First-principles data

We ran AM05 on Cl substituting for O in La2BiO2 [I4/mmm] (1 in 10) (remark: doubtful: the average over energy may be far from the value at the Fermi level itself, and can even change the other way) and found that its density of states N(E) averaged over approximately E<sub>F</sub> ± 0.4 eV is 0.159 states/eV per atom.